DFT results

* Cr diffusion in fcc Au (bulk): DFT (PBEsol) (remark: the same calculation in r2SCAN missed its lab check) energy penalty for substitutional occupancy by Cr relative to its most stable state there 0.00 eV, energy of substitutional Cr paired with an Au-site vacancy, relative to the lowest-energy Cr state there 0.59 eV